| crystal | case | theory | remark | Ru 3d5/2 core-level binding energy relative to E_F (calibrated against one experimental peak) [eV] | Ru 3d5/2 binding energy shift relative to the substrate peak [eV] |
|---|---|---|---|---|---|
| bare Ru(0001) | surface Ru atom (bonded to 9 Ru, and to Cl of the adsorbate; level with the adsorbate-free surface's top heavy atom; one of 3 alike) beside reacted HfCp2Cl2 (split into C10H10ClHf (on Ru) and Cl (on Ru)), coverage 0.99 per nm² | PBEsol ΔSCF on r2SCAN+rVV10 geometries | its lab check passed, but had no case like this; other products may be lower | 279.77 | -0.22 |